Computed values

TM predicts that a thin (010)-oriented layer of Mg₃In₂Ga intermetallic (thickness ≈ 14 Å, indexed as {110} in the underlying tetragonal cell, Al substituted for the outermost Ga) has a work function Φ of 3.89 eV.
PBEsol predicts that the (112̄0) face of trigonal TaTi₂SiC₄ (space group P3m1) (4.9-Å-thick slab) has a work function Φ of 3.97 eV.